First-principles data

compound	space group	system	expt.	theory	remark	result
orthorhombic sodium carbide	#71	-	-	GGA-PBEsol	-	calculated smallest direct gap 3.383 eV
cubic zirconia	#225	-	electronic permittivity 4.8 (cubic), refractive index 2.18 (cubic, single crystal, at 589 nm, synthetic gem cubic zirconia); ZrO2 (phase not stated): size of the birefringence 0.07	r²SCAN+D3(BJ)	-	lowest optical phonon at the zone centre (negative if imaginary) 251.4 cm⁻¹; mean electronic relative permittivity 5.309; long-wavelength refractive index (mean over directions) 2.304; birefringence (extraordinary less ordinary index) 0.000
monoclinic CsK2Co3Se6	#12	-	-	PBEsol+U	-	volume 22 Å³/atom
C15 Laves phase BaPt2	-	-	-	DFT-LDA	-	formation energy -0.8 eV/atom
BaHfAs2	R-3m	-	-	RPA@r²SCAN	-	formation energy -1.2 eV/atom
InAl3P3Sb	Pmm2	-	-	SG4	-	formation energy -0.3 eV/atom
tetragonal MgLaY	#107	-	-	rVV10	-	density of states within about 0.4 eV of the Fermi level 1.243 states/eV per atom
rhombohedral Ba3Sb2O8	#166	+2.4% biaxial strain in the (0001) plane, other dimensions held	-	r²SCAN	without LO-TO splitting	highest zone-center phonon frequency 761 cm-1
orthorhombic TiRuAl4	#65	-	-	HISS+SOC	-	calculated band gap 0.0 eV
trigonal lithium iodide	#164	+1% uniaxial strain along [1-100]	-	PET-OMat-S+D3(BJ) (machine-learned potential)	-	energy relative to the unstrained cell 0.127 meV/atom; uniaxial stress, positive in tension 0.132 GPa
orthorhombic Zn3Se2O	#36	-	-	GGA-PBEsol	-	volume 18 Å³/atom
trigonal copper aluminum disulfide	#156	-	-	SevenNet-0 (machine-learned potential)	-	highest zone-centre vibration of the computed cell 505.0 cm⁻¹
tetragonal TiAlSe	#129	-	-	HSE	-	formation energy -0.7 eV/atom
hexagonal ditungsten nitride	#194	+4.5% biaxial strain in the (10-10) plane, other dimensions held	-	r²SCAN+SOC	-	calculated band gap 0.0 eV
rhombohedral InGa4As4Sb	#160	-	-	PET-OMAD-S (machine-learned potential)	-	elastic constant C44 25.84 GPa; Poisson's ratio (Hill average) 0.282; Vickers hardness (empirical estimate) 4.296 GPa; longitudinal speed of sound in a polycrystal 4.146 km/s; transverse speed of sound in a polycrystal 2.285 km/s; elastic Debye temperature 259.8 K
tetragonal WZnAl2	#119	-	-	GGA-PBEsol	-	elastic constant C33 308.6 GPa; elastic constant C44 112.7 GPa; Poisson's ratio (Hill average) 0.219; longitudinal speed of sound in a polycrystal 5.912 km/s; transverse speed of sound in a polycrystal 3.547 km/s; elastic Debye temperature 480.1 K
CoAgNi4Ga2	I4/mmm	-	-	vdW-DF-cx	-	density of states within about 0.4 eV of the Fermi level 1.004 states/eV per atom; spin polarisation near the Fermi level -49.73 %; largest spin moment on one atom 1.429 μB
monoclinic Cu4AlGaS6	#8	+2.4% biaxial strain in the (001) plane, other dimensions held	-	MS-B86bl	-	calculated band gap 0.0 eV
cubic RaZrO3	#221	-	-	PET-MAD-S 1.6 (machine-learned potential)	-	volume 16 Å³/atom
cubic MgYCuGa	#216	-	-	r²SCAN+D3(BJ)	-	formation energy -0.4 eV/atom
cubic ScPtPdIn	#216	-	-	BEEF-vdW	-	density of states within about 0.2 eV of the Fermi level 0.504 states/eV per atom; mean Fermi velocity 6.387 10⁵ m/s
tetragonal Au2CdSiSe4	#121	-	-	rSCAN	doubtful: it includes the strain energy of another functional's geometry	formation energy -0.3 eV/atom
rhombohedral lithium zirconium chloride	#148	-	-	r²SCAN+D3(BJ)	-	volume 22 Å³/atom
tetragonal Al5P2As3	#119	at 6 GPa	-	r²SCAN+D4	-	static dielectric constant 10
TiPd7	I4/mmm	-	-	r²SCAN	-	density of states within about 0.2 eV of the Fermi level 0.819 states/eV per atom
cubic YAu2In	#225	on the lattice of ZrAu2In	-	GGA-PBEsol	-	lowest optical phonon at the zone centre (negative if imaginary) 83.83 cm⁻¹; electron-phonon coupling constant λ 0.576; electrons' mean free path at 300 K 7.264 nm
rhombohedral Ga2Al3N3P2	#160	at 7.5 GPa	-	HSE	-	density of states within about 0.2 eV of the Fermi level 0.043 states/eV per atom
orthorhombic Sr2CdSe3	#71	-	-	r²SCAN	-	lowest optical phonon at the zone centre (negative if imaginary) -56.90 cm⁻¹; mean electronic relative permittivity 5.984; long-wavelength refractive index (mean over directions) 2.446
orthorhombic InGaAl2Sb4	#25	-	-	GGA-PBEsol	without LO-TO splitting	highest zone-center phonon frequency 315 cm-1
tetragonal ZrMo5Ge2	#115	-	-	MS-B86bl	-	calculated band gap 0.0 eV
orthorhombic MnAlSn	#62	-	-	r²SCAN	-	volume 15 Å³/atom
orthorhombic Ba2ScAsS3O3	#42	-	-	r²SCAN	-	mean distance from S to its 2 nearest neighbours 2.557 Å